First-principles data

When a self-standing TiO2(111) film of 2 cationic layers derived from the bulk brookite structure (hkl relative to a 9.2 Å × 5.4 Å × 5.1 Å cell, unpassivated) is calculated with LDA on r2SCAN+rVV10 geometries (remark: not checked against measurements; these methods wrongly put other TiO2 phases below rutile), the relative energy with respect to the bulk rutile phase (P42/mnm) is 616.3 meV per cation and the energy of the parent bulk crystal relative to bulk rutile (P42/mnm) is -31.7 meV per cation.